Calculated properties

[r²SCAN] Zr2MgN3 (space group C2/m): ΔH_f = -1.7 eV atom⁻¹
[r2SCAN+rVV10] LaSr3Ge4O12 (space group Im-3m): ΔH_f = -2.6 eV atom⁻¹
[r²SCAN] ScBaO3 (space group Pm-3m): ΔH_f = -3.0 eV atom⁻¹
[r2SCAN+rVV10] GaBeAsTe (space group P3m1): ΔH_f = -0.4 eV atom⁻¹
[HSE06+D3] CsCl3 (space group Pnma): ΔH_f = -1.3 eV atom⁻¹
[r2SCAN+rVV10] Lu2ZrS5 (space group C2/c): ΔH_f = -2.1 eV atom⁻¹
[r²SCAN] ZnTi3O (space group Cmcm): ΔH_f = -1.3 eV atom⁻¹
[GGA-PBEsol] ZnGaAl (space group P3m1): ΔH_f = 0.0 eV atom⁻¹
[r²SCAN] Ga10NiNd3 (space group Pmmm): ΔH_f = -0.6 eV atom⁻¹
[r²SCAN] Ti4NbC3N2 (space group Immm): ΔH_f = -1.3 eV atom⁻¹
[r2SCAN+rVV10] TaK3SeS3 (space group R3c): ΔH_f = -1.4 eV atom⁻¹
[r²SCAN] SnAlNb5Hf (space group Pmm2): ΔH_f = -0.2 eV atom⁻¹
[r2SCAN+rVV10] Sb4As2Te3 (space group P-3m1): ΔH_f = 0.0 eV atom⁻¹
[r2SCAN+rVV10] Tm3S4 (space group I4/mmm): ΔH_f = -2.4 eV atom⁻¹
[r2SCAN+rVV10] Cd2Te3I2Br2 (space group P-3m1): ΔH_f = -0.5 eV atom⁻¹
[r²SCAN] RhW (space group P4/mmm): ΔH_f = -0.2 eV atom⁻¹